Calculated properties

At the PBE0-D3(BJ)//ωB97X-D3(BJ) level, the dissociative attachment process e + TaHCl → Cl + TaH⁻ in the gas phase (remark: not checked against measurements; a ground state's spin is unsure) shows a 0 K thermochemical limit for the reaction of 4.14 eV.
At the transition-state theory on ωB97M-V//r²SCAN+rVV10 level, the reaction O-H* + Ge2H6 → O-GeH2(GeH3)* + H2 on methylated amorphous SiO2 (a model of SiOCH), with 2.8 Si-CH3 and 1.4 OH per nm² (1.45 nm² cell, gas at 10 Pa) (remark: r2SCAN+rVV10 missed its lab check on sticking probabilities; one patch of a glass that a learned potential made; the slab may have a lower form) shows an Arrhenius E$_{a}$ of the reaction from the adsorbed state at 250 °C of 2.05 eV, a base-10 logarithm of the unimolecular rate constant from the adsorbed state in s⁻¹ at 250 °C of -7.9, a log10 k$_{r}$ (reverse reaction, k$_{r}$ in s⁻¹) at 250 °C of -9.9 and a log10 of the reaction probability at 250 °C of -19.9.
According to r²SCAN + SOC, L12 NbRu3 (Pm-3m) (remark: not checked against measurements) has a spin-summed Fermi surface area of 62.2 Å⁻², a mean Fermi velocity v$_{F}$ of 6.36 ×10⁵ m/s and an electronic density of states at the Fermi energy, N(E$_{F}$) of 1.01 states/(eV atom).
At the ωB97M-V/SMD//B3LYP-D4 with no outer waters level, [Zr(C$_{5}$H$_{7}$O$_{2}$)(OH)(H$_{2}$O)$_{4}$]²⁺ in aqueous solution (pentagonal bipyramidal, singlet, ligand bound by 2 carbonyl O; ligand, in any protonation state: acetylacetonate) shows an energy of the highest occupied molecular orbital of -9.438 eV, an E$_{LUMO}$ (possibly a diffuse state) of -0.060 eV, a Gibbs energy of solvation in a continuum solvent of -844.7 kJ mol⁻¹ and a dipole moment μ about the centre of mass of 14.32 D.
According to DFT-r2SCAN, substitutional Ru on the Al site in ordered Ga$_{0.125}$Al$_{0.875}$N (Cm, monoclinic) (chemically ordered alloy, 4b site, 4 N neighbors, mean bond length 1.89 Å) has a distance between Ru and its nearest neighbor N in the +3 charge state of 1.87 Å, an off-center distance of the Ru dopant, charge state +3 of 0.06 Å, a distance between Ru and its nearest neighbor N in the +2 charge state of 1.88 Å, an off-center distance of the Ru dopant, charge state +2 of 0.12 Å, a distance between Ru and its nearest neighbor N in the +1 charge state of 1.95 Å and an off-center distance of the Ru dopant, charge state +1 of 0.15 Å.
According to HSE06 on r²SCAN geometries, an O atom (bonded to 3 Ga and 1 Zn; 3.27 Å from the defect) at interstitial H (charge -1; as H on metal; nearest metals Ga at 1.6 Å, Zn at 2.5 Å, Ga at 2.7 Å, In at 2.9 Å and In at 3.3 Å) in amorphous phase of In-Ga-Zn-O with 1:4:1 cation stoichiometry (remark: such values missed their lab check; a learned potential made the glass; usually not the lowest form at this charge; the sign means little, as η is near 1) has a C_Q(¹⁷O) of -2.47 MHz.
At the DFT (LDA) level, In-substituted wurtzite GaN (8.33% cation-site substitution) ((0001) film, equibiaxial strain -1%, one SQS realization, cell contents Ga$_{44}$In$_{4}$N$_{48}$) (remark: not checked against measurements) shows a v$_{L}$ along c at constant D of 8.00 km/s.
According to rev-vdW-DF2 on r²SCAN+rVV10 geometries, one Xe atom in amorphous SiCN:H dielectric whose H atomic fraction is 21% (represented by Si$_{46}$N$_{32}$C$_{26}$H$_{28}$) (site: bottleneck of one cell, ring atoms: 11 Si, 5 C, 6 N, center to nearest atom of undisturbed glass: 1.83 Å, closest contact: Xe–H 2.49 Å) (remark: not checked against measurements; the glass is a bond-switching model) has a permeation activation energy E$_{P}$ (maximum along the most favorable pathway through the glass, measured from the free gas) of 1.63 eV.
At the transition-state theory on HSE06-D3(BJ)//r²SCAN+rVV10 level, the reaction O-H* + Hf(NMe2)4 → O-Hf(NMe2)3* + HNMe2 (Hf(NMe2)4 = tetrakis(dimethylamido)hafnium) at a full inhibitor layer of aniline (bound by aniline + OH* → C6H6N* + H2O; 4.2 per nm²) on Cu2O(100) with 5.6 bridging OH per nm² (a model of copper's native oxide) (1.43 nm² cell, gas at 10 Pa) (remark: not checked against measurements; from a constrained structure, not a true saddle; the final products' energy is unknown; with estimated vibrations) shows a lg(r$_{net}$ / s⁻¹) per site, competing pathways excluded, T = 150 °C of -54.3, a lg(r$_{net}$ / s⁻¹) per site, competing pathways excluded, T = 250 °C of -44.9 and a lg(r$_{net}$ / s⁻¹) per site, competing pathways excluded, T = 350 °C of -38.6.
At the RPBE ΔSCF on r²SCAN+rVV10 geometries level, a C atom (in CO; bonded to O, and to Ni of the surface) of reacted CO2 (split into O (on Al and Ni) and CO (on Ni)) on bare NiAl(110) (coverage 1.08 per nm²) (remark: not checked against measurements; other products may be lower) shows a ΔE$_{B}$(C 1s) relative to C bound to 2 O in CO$_{2}$(g), with the adsorbate-free work function φ added to the Fermi-referenced E$_{B}$ of -6.55 eV.
According to r²SCAN on HSE06 geometries, a P vacancy in zinc-blende InP (F$\bar{4}$3m, cubic) (charge +2, spin 1/2, about C3v symmetry, nucleus: In with 3 P at 2.51 Å, 4.64 Å from the atom with the most spin) (remark: this charge is never the stable one) has a local spin population from Voronoi analysis of 0.134 electrons.
According to DFT-r2SCAN, interstitial O in amorphous In-Ga-Zn-O with an In:Ga:Zn atomic ratio of 10:1:1 (site hosting a peroxide (O₂²⁻) unit at defect charge 0, one O lying 2.09 and 2.24 Å from two In atoms, the other 2.06 Å from Zn and 2.14 Å from In) (remark: a learned potential made the glass; not checked against measurements, and a related check on crystals missed; a single hole may be bound too weakly; one site in one model; a lower form of another sort isn't counted) has a (0/-) acceptor level below the conduction band of 0.40 eV, a (-/2-) double acceptor level below the conduction band of 0.90 eV, a (0/-) acceptor level above the valence band of 0.80 eV and a (-/2-) double acceptor level above the valence band of 0.30 eV.
At the DFT-r2SCAN level, F at the Ir Σ3 (112)[1$\bar{1}$0] symmetric tilt GB (fcc) (Ir-site substitution at the loosest site, GB area per solute 0.72 nm²) (remark: this method missed its lab check) shows a segregation energy ΔE$_{seg}$ from a bulk Ir substitutional site (negative if bound) of -1.45 eV.
At the DFT-r2SCAN level, Si on Ga's site next to interstitial H in wurtzite GaN (P63mc) (charge 0, Cs symmetry, local vibrational mode: the 3rd highest of 11) shows a vibrational frequency in the harmonic approximation of 1347 cm⁻¹, a wavenumber ν̃ in the harmonic approximation for ²H on the defect's H site of 987 cm⁻¹ and a harmonic vibrational frequency with one ¹⁴N atom 1.82 Å from the defect's Si replaced by ¹⁵N of 1346 cm⁻¹.
At the r²SCAN+rVV10 level, the reaction GeH3SiH3(g) + H* → SiH3* + GeH4(g) (exchange with a surface group; the molecule's Si atom gives one of its own H atoms to the leaving group, and takes the surface's) at a surface Si atom on H-covered Si(110) (1.25 nm² cell) shows a ZPE correction to the activation energy relative to the adsorbed state of -0.05 eV, a ΔZPE (separated reactants → transition state) of -0.04 eV, a ZPE contribution to the adsorption energy of the intact reactant of 0.01 eV and a ΔZPE (separated reactants → separated products) of -0.01 eV.
At the DFT-HSE06 level, interstitial O in amorphous In-Ga-Zn-O with an In:Ga:Zn atomic ratio of 1:3:6 (remark: a learned potential made the glass; not checked against measurements, and a related check on crystals missed) shows a standard deviation of the (0/-2) charge transition level over sites of 0.12 eV and a site-to-site spread (1σ) in the (0/-2) defect level position above E$_{v}$ of 0.22 eV.
According to r²SCAN+rVV10//rev-vdW-DF2, the reaction HF* → F* + H* on Rh(111) (remark: the same calculation in rev-vdW-DF2 missed its lab check; the slab's lower magnetic state isn't used) has an activation barrier relative to the adsorbed reactant of 0.51 eV and a transition-state energy referenced to the vapor-phase reactant of 0.26 eV.
According to harmonic transition-state theory on RPBE//rev-vdW-DF2, the bond scission of adsorbed CHCHCCHC that gives CCHCCHC* and H* on nickel (111) has a log10 k$_{fwd}$ (s⁻¹) at 200 °C of 5.4, a log10 k$_{fwd}$ (s⁻¹) at 300 °C of 6.8, a log10 k$_{fwd}$ (s⁻¹) at 400 °C of 7.8 and a base-10 logarithm of the per-site reverse rate constant in s⁻¹ at 300 °C and unit coverages of 7.9.
According to DFT-r2SCAN, the Σ99 (7 7 10)[1-10] symmetric tilt grain boundary in bcc Ta (remark: not checked against measurements; may depend on the cell's size) has a separation work with plain, relaxed crystal surfaces as the final state of 4.64 J/m2.
At the HSE06 ΔSCF on r²SCAN geometries level, a Ga atom (neighbours O at 1.81, 1.84 and 1.87 Å; H at 1.62 Å; nearest metal Zn at 3.13 Å; 1.6 Å from the defect) at an O vacancy holding one H (charge +1; as H on metal; the missing O was bonded to 1 In, 1 Ga and 1 Zn; nearest metals Ga at 1.6 Å, Zn at 2.1 Å, In at 2.5 Å, Zn at 3.0 Å and In at 3.6 Å) in low-density amorphous InGaZnO$_{4}$ (5.24 g/cm³) (remark: not checked against measurements; a learned potential made the glass; without the cell's charged background, about 0.2 eV higher per unit of positive charge) shows a core-electron binding energy shift ΔCEBE of Ga 2p from the Ga mean in the defect-free film of 0.35 eV.
According to LC-ωPBE-D3(BJ)/SMD//B3LYP-D4 with no outer waters, the aqueous conversion of [Zn(C2H3N3)(H2O)5]²⁺ (octahedral, singlet, ligand bound by 1 ring N, protonated at ring N) to [Zn(C2H3N3)(H2O)4]²⁺ (trigonal bipyramidal, singlet, ligand bound by 1 ring N, protonated at ring N) (balanced by liquid water; ligand, in any protonation state: 1,2,4-triazole) (remark: not checked against measurements) has a standard-state Gibbs free energy change (25 °C) of 7.4 kJ mol⁻¹.
At the PBE0-D3(BJ)//ωB97X-D3(BJ) level, electron-impact ion-pair formation from gas-phase Ru(C$_{2}$H$_{4}$)(CO)$_{3}$ producing Ru(C$_{2}$H$_{4}$)(CO)$_{2}$⁻ and CO⁺ (remark: not checked against measurements) shows a 0 K thermochemical limit for the reaction of 14.11 eV.
According to transition-state theory on r²SCAN+rVV10, (dimethylamino)trimethylsilane adsorbed on hydroxylated hexagonal La2O3(0001), with 10.0 OH per nm² (1.20 nm² cell, gas at 10 Pa) (remark: not checked against measurements; the slab has a lower form; the surface has many forms, and lower ones may exist) has a log10 θ$_{mol}$,eq (fractional, non-reactive) at 250 °C of -7.1.
At the HSE06 on r²SCAN+rVV10 geometries level, V_O at the 180° domain wall parallel to (100) in the polar orthorhombic Pca2₁ phase of ZrO$_{2}$ (with the tetragonal pattern reversed and the polar layers in register, charge 0, defect at (0.25, 0.75, 0.25) of the non-polar parent's cell, 3-fold O site, one defect per 51 Å² of wall, wall moving with oxygen crossing the cation plane) (remark: not checked against measurements) shows a domain-wall propagation barrier in the absence of the defect, at equal wall area of 0.079 eV.